Computed values

Within optB88-vdW//r²SCAN+rVV10, MoO2Cl2 adsorbed on a full inhibitor layer of CF3COOH (bound by CF3COOH + OH* → C2O2F3* + H2O; 3.6 per nm²), less one molecule per cell, on amorphous Al₂O₃ with 7.2×10¹⁴ OH/cm² (1.11 nm² cell) (remark: not checked against measurements; one patch of a glass that a learned potential made; the slab has a lower form) is found to have an energy of molecular adsorption, with negative values meaning bound of -1.16 eV.
Within r²SCAN+rVV10, MoO2Cl2 adsorbed on a full inhibitor layer of 1,2,4-triazole (bound by triazole → C2H3N3*; 2.6 per nm²), less one molecule per cell, on pristine Mo(110) (1.54 nm² cell) (remark: not checked against measurements) is found to have an energy of molecular adsorption, with negative values meaning bound of -5.19 eV.
H2 adsorbed on a full inhibitor layer of hexamethyldisilazane (bound by SiMe3(NHSiMe3) + H* → SiC3H9* + SiC3H11N; 0.7 per nm²) on amorphous SiO₂ with a methylated surface, used as a model of SiOCH, having 2.8 Si-CH₃ and 1.4 OH per square nanometer (1.45 nm² cell) was studied in ωB97M-V//r²SCAN+rVV10 (remark: r2SCAN+rVV10 missed its lab check on layers' densities and losses; one patch of a glass that a learned potential made; the slab may have a lower form), where its energy of molecular adsorption, with negative values meaning bound equals -0.09 eV.
Within r²SCAN+rVV10, bis(ethylcyclopentadienyl)ruthenium adsorbed on a full inhibitor layer of 2,2,6,6-tetramethyl-3,5-heptanedione (enol) (bound by Hthd → C11H19O2* + ½ H2; 1.9 per nm²) on bare Ru(0001) (1.57 nm² cell) (remark: not checked against measurements) is found to have an energy of molecular adsorption, with negative values meaning bound of -0.65 eV.
(cyclopentadienyl)trimethoxohafnium adsorbed on a full inhibitor layer of acetylacetone (enol) (bound by Hacac + NH2* → C5H7O2* + NH3; 3.4 per nm²) on amorphous Si₃N₄ with 4.3×10¹⁴ cm⁻² NH₂ and 4.3×10¹⁴ cm⁻² NH (1.16 nm² cell) was studied in r²SCAN+rVV10 (remark: not checked against measurements; one patch of a glass that a learned potential made; the slab has a lower form), where its energy of molecular adsorption, with negative values meaning bound equals -0.87 eV.
Tetrakis(dimethylamido)hafnium adsorbed on a full inhibitor layer of butanoic acid (bound by nPrCOOH → C4H7O* + O* + ½ H2; 4.0 per nm²), less one molecule per cell, on bare W(110) (1.48 nm² cell) was studied in rev-vdW-DF2//r²SCAN+rVV10 (remark: not checked against measurements), where its energy of molecular adsorption, with negative values meaning bound equals -1.09 eV.
Within rev-vdW-DF2//r²SCAN+rVV10, MoO2Cl2 adsorbed on hydroxylated (-111) surface of monoclinic HfO₂ with terminal and bridging OH coverages of 2.3 and 2.3 nm⁻², respectively (1.31 nm² cell) (remark: not checked against measurements) is found to have an energy of molecular adsorption, with negative values meaning bound of -1.89 eV.
Within r²SCAN+rVV10, W(CO)6 adsorbed on a full inhibitor layer of butanethiol (bound by BuSH → C4H9S* + ½ H2; 5.6 per nm²), less one molecule per cell, on bare TiN(100) (1.78 nm² cell) (remark: not checked against measurements; a structure isn't fully relaxed; the reference layer relaxed to a lower form) is found to have an energy of molecular adsorption, with negative values meaning bound of -0.48 eV.
Within optB88-vdW//r²SCAN+rVV10, RuO4 adsorbed on a full inhibitor layer of ethanol (bound by EtOH → C2H5O* + ½ H2; 4.7 per nm²), less one molecule per cell, on pristine Cu(111) (1.48 nm² cell) (remark: not checked against measurements; the inhibitors move aside, over an unknown barrier) is found to have an energy of molecular adsorption, with negative values meaning bound of -2.98 eV.